DFT results

MnGeO3 (manganese metagermanate) [R3] (same cell size and shape as MnSnO3) was studied in DFT (PBEsol) (remark: doubtful), where its DOS within ~0.2 eV of EF equals 0.218 states/eV per atom. Pt6GeSi2 [P-6] (at 9 GPa) was studied in DFT (PBEsol), where its DOS within ~0.2 eV of EF equals 0.214 states/eV per atom. GaAlNAs [R3m] was studied in DFT (PBE), where its DOS within ~0.2 eV of EF equals 0.143 states/eV per atom and its average electron speed at the Fermi level equals 3.987 10⁵ m/s. Within vdW-DF-C09, Cd2SSe [P4/mmm] (remark: doubtful) is found to have a DOS within ~0.2 eV of EF of 0.106 states/eV per atom.